MgGa$_{2}$SeS$_{3}$ (#62), substitutional P on the S site | r2SCAN, against HSE06's band edges | donor ionization energy: 1.68 eV | acceptor transition level of the dopant relative to the valence-band maximum: 1.13 eV | deepest defect transition level, from the nearer of the VBM and CBM: 1.13 eV
InAl$_{2}$As$_{3}$ (#36), substitutional Si on the Al site | r2SCAN+rVV10, against HSE06's band edges | donor ionization energy: 0.14 eV | acceptor charge transition level referenced to the VBM: 1.95 eV | deepest defect transition level, from the nearer of the VBM and CBM: 0.14 eV
MgZnSi$_{2}$As$_{4}$ (#82), H interstitial | r2SCAN, against HSE06's band edges | donor ionization energy: 0.83 eV | deepest defect transition level, from the nearer of the VBM and CBM: 0.83 eV | acceptor charge transition level referenced to the VBM: 0.98 eV | ΔE$_{form}$(H_i, q = +1) at the VBM: 0.85 eV
NaBC (#194), H interstitial | r2SCAN, against HSE06's band edges | donor ionization energy: 0.71 eV | acceptor charge transition level referenced to the VBM: 1.09 eV | deepest defect transition level, from the nearer of the VBM and CBM: 0.71 eV | ΔE$_{form}$(H_i, q = +1) at the VBM: 1.13 eV